We ran r²SCAN+rVV10 on rescaled rev-vdW-DF2 geometries on the Al-terminated NiAl(100) surface with one Al atom at 2.9 Å depth replaced by F (F shifts off the site during geometry optimization) (remark: the same calculation in rev-vdW-DF2 missed its lab check on pure metals) and found that its E_seg (vs. equivalent site 5.7 Å deep, negative when this site is preferred) is -0.96 eV.